{"formula": "Fe4Co3Ni", "sg": "I4/mmm", "xc": "PBE", "a-axis lattice constant [Å]": 4.035, "c lattice constant [Å]": 11.33}
{"formula": "Au", "sg": "Im-3m", "xc": "PBEsol", "a-axis lattice constant [Å]": 3.262}
{"formula": "ScGa2AlO6", "sg": "Cm", "xc": "PBE", "a-axis lattice constant [Å]": 11.35, "unit-cell parameter b [Å]": 3.061, "c lattice constant [Å]": 6.446}
{"formula": "GaAs", "case": "Si_{As} center, 25% Si", "xc": "r2SCAN", "a-axis lattice constant [Å]": 5.653, "⟨d_NN⟩ (dopant site, 4-fold coordination) [Å]": 2.402}
{"formula": "RbCuO", "sg": "I4/mmm", "case": "Mn_{Cu} center, 1 in 12", "xc": "PBEsol", "a-axis lattice constant [Å]": 9.454, "c lattice constant [Å]": 5.806, "⟨d_NN⟩ (dopant site, 2-fold coordination) [Å]": 1.850, "relative change in volume per atom [%]": 0.980}
{"formula": "Ni6GaSn", "sg": "P-6m2", "xc": "PBE", "a-axis lattice constant [Å]": 5.218, "c lattice constant [Å]": 4.170}
{"formula": "Ba2SnRuO6", "sg": "P4/mmm", "xc": "PBEsol", "a-axis lattice constant [Å]": 4.027, "c lattice constant [Å]": 8.260, "volumetric mass density [g/cm³]": 7.319, "average nearest-neighbor distance ⟨d_NN⟩ [Å]": 2.182, "average nearest-neighbor distance around Ru (CN = 6) [Å]": 2.019}
{"formula": "Li2TaNbO6", "sg": "R3", "case": "Mo_{Nb} center, 1 in 4", "xc": "PBEsol", "a-axis lattice constant [Å]": 5.133, "c lattice constant [Å]": 13.77, "⟨d_NN⟩ (dopant site, 6-fold coordination) [Å]": 1.957, "relative change in volume per atom [%]": -0.385}
{"formula": "Al2NP", "sg": "R3m", "xc": "PBE+D3(BJ)", "a-axis lattice constant [Å]": 3.442, "c lattice constant [Å]": 17.36}
{"formula": "NaBiSSe", "sg": "R3m", "case": "Sr_{Na} center, 1 in 7", "xc": "PBEsol", "a-axis lattice constant [Å]": 4.162, "c lattice constant [Å]": 20.39, "⟨d_NN⟩ (dopant site, 6-fold coordination) [Å]": 3.000, "relative change in volume per atom [%]": 2.405}
{"formula": "Si7C", "sg": "Amm2", "case": "Mg_{Si} center (site 5 of 5), 1 in 28", "xc": "PBE", "a-axis lattice constant [Å]": 3.686, "unit-cell parameter b [Å]": 7.286, "c lattice constant [Å]": 10.65, "⟨d_NN⟩ (dopant site, 4-fold coordination) [Å]": 2.558, "relative change in volume per atom [%]": 1.189}
{"formula": "Al4P3As", "sg": "Pm", "case": "Zn_{Al} center (site 4 of 4), 25% Zn", "xc": "r2SCAN", "a-axis lattice constant [Å]": 6.452, "unit-cell parameter b [Å]": 3.845, "c lattice constant [Å]": 6.745, "⟨d_NN⟩ (dopant site, 4-fold coordination) [Å]": 2.392, "relative change in volume per atom [%]": -0.650}
{"formula": "CoNiSi4", "sg": "Pmmn", "case": "Mn substituting for Co, 1 in 4", "xc": "PBE", "a-axis lattice constant [Å]": 3.805, "unit-cell parameter b [Å]": 5.415, "c lattice constant [Å]": 7.625, "⟨d_NN⟩ (dopant site, 8-fold coordination) [Å]": 2.326, "relative change in volume per atom [%]": 0.755}
{"formula": "MnFe5Se6", "sg": "P-3m1", "xc": "LDA", "a-axis lattice constant [Å]": 3.483, "c lattice constant [Å]": 15.52}
{"formula": "Sb", "sg": "C2/m", "case": "Sn_{Sb} center, under -1% of biaxial strain in the (10-10) plane, 6.25% Sn", "xc": "PBE", "a-axis lattice constant [Å]": 7.590, "unit-cell parameter b [Å]": 4.335, "c lattice constant [Å]": 4.557, "⟨d_NN⟩ (dopant site, 3-fold coordination) [Å]": 2.969, "relative change in volume per atom [%]": -0.718}
{"formula": "ZrNbC2", "sg": "R-3m", "case": "W substituting for Nb, 1 in 7", "xc": "r2SCAN", "a-axis lattice constant [Å]": 3.233, "c lattice constant [Å]": 15.90, "⟨d_NN⟩ (dopant site, 6-fold coordination) [Å]": 2.224, "relative change in volume per atom [%]": -0.735}
{"formula": "Ga3Al3PSb5", "sg": "P3m1", "case": "Sn_{Al} center (site 2 of 3), 1 in 9", "xc": "LDA", "a-axis lattice constant [Å]": 4.270, "c lattice constant [Å]": 20.77, "⟨d_NN⟩ (dopant site, 4-fold coordination) [Å]": 2.806, "relative change in volume per atom [%]": 1.645}
{"formula": "TaWSi4", "sg": "Cmmm", "xc": "PBEsol", "a-axis lattice constant [Å]": 4.569, "unit-cell parameter b [Å]": 7.971, "c lattice constant [Å]": 4.563}
{"formula": "Fe4C", "sg": "Pm-3m", "xc": "LDA", "remark": "doubtful", "a-axis lattice constant [Å]": 3.645}
{"formula": "BiSbSTe2", "sg": "R3m", "xc": "PBE+D3(BJ)", "a-axis lattice constant [Å]": 4.194, "c lattice constant [Å]": 29.14}
{"formula": "InGaAl2Se6", "sg": "P1", "case": "Ti_{Al} center (site 1 of 2), 16.7% Ti", "xc": "PBEsol", "a-axis lattice constant [Å]": 6.738, "unit-cell parameter b [Å]": 6.747, "c lattice constant [Å]": 6.804, "⟨d_NN⟩ (dopant site, 4-fold coordination) [Å]": 2.449, "relative change in volume per atom [%]": 0.601}
{"formula": "Cd2ZnS2Se", "sg": "P3m1", "case": "Ga substituting for Zn, 1 in 4", "xc": "PBE", "a-axis lattice constant [Å]": 4.165, "c lattice constant [Å]": 10.25, "⟨d_NN⟩ (dopant site, 4-fold coordination) [Å]": 2.543, "relative change in volume per atom [%]": 1.671}
{"formula": "InSc2N3", "sg": "Amm2", "case": "Pb_{In} center (site 1 of 2), 1 in 4", "xc": "PBEsol", "a-axis lattice constant [Å]": 4.589, "unit-cell parameter b [Å]": 3.750, "c lattice constant [Å]": 19.50, "⟨d_NN⟩ (dopant site, 5-fold coordination) [Å]": 2.310, "relative change in volume per atom [%]": 2.242}
{"formula": "Hf2S", "sg": "Cmcm", "case": "Br substituting for S, under -0.75% of biaxial strain in the (11-20) plane, 1 in 8", "xc": "PBE", "a-axis lattice constant [Å]": 3.422, "unit-cell parameter b [Å]": 5.814, "c lattice constant [Å]": 11.70, "⟨d_NN⟩ (dopant site, 6-fold coordination) [Å]": 2.720, "relative change in volume per atom [%]": 0.460}
{"formula": "CaZn2AsP", "sg": "P3m1", "xc": "PBE", "a-axis lattice constant [Å]": 4.118, "c lattice constant [Å]": 6.939, "volumetric mass density [g/cm³]": 4.510, "average nearest-neighbor distance ⟨d_NN⟩ [Å]": 2.589, "average nearest-neighbor distance around P (CN = 4) [Å]": 2.487}
{"formula": "AlIn2Ga2P5", "sg": "I-4m2", "xc": "PBE", "a-axis lattice constant [Å]": 4.012, "c lattice constant [Å]": 28.57}
{"formula": "YSc3InN5", "sg": "R3m", "xc": "r2SCAN", "a-axis lattice constant [Å]": 3.279, "c lattice constant [Å]": 39.74}
{"formula": "Zr3CN2", "sg": "P-3m1", "case": "Pb_{Zr} center (next to 6 N), 1 in 12", "xc": "PBEsol", "a-axis lattice constant [Å]": 3.296, "c lattice constant [Å]": 8.009, "⟨d_NN⟩ (dopant site, 6-fold coordination) [Å]": 2.459, "relative change in volume per atom [%]": 3.456}
{"formula": "AgSbBr4", "sg": "P2/m", "xc": "PBE+D3(BJ)", "a-axis lattice constant [Å]": 6.244, "unit-cell parameter b [Å]": 4.060, "c lattice constant [Å]": 7.130}
{"formula": "AuBr", "sg": "P42/ncm", "case": "Cd substituting for Au, under +1.2% of biaxial strain in the (001) plane, 25% Cd", "xc": "PBE+D3(BJ)", "a-axis lattice constant [Å]": 4.257, "c lattice constant [Å]": 12.96, "⟨d_NN⟩ (dopant site, 2-fold coordination) [Å]": 3.009, "relative change in volume per atom [%]": 6.199}
{"formula": "RuCoNi2Ge4", "sg": "Pm", "xc": "PBEsol", "a-axis lattice constant [Å]": 8.216, "unit-cell parameter b [Å]": 3.175, "c lattice constant [Å]": 8.254}
{"formula": "Na2SiO3", "sg": "Cmc2_1", "case": "Zn_{Na} center, 25% Zn", "xc": "PBEsol", "a-axis lattice constant [Å]": 10.32, "unit-cell parameter b [Å]": 6.175, "c lattice constant [Å]": 4.913, "⟨d_NN⟩ (dopant site, 5-fold coordination) [Å]": 2.404, "relative change in volume per atom [%]": 0.647}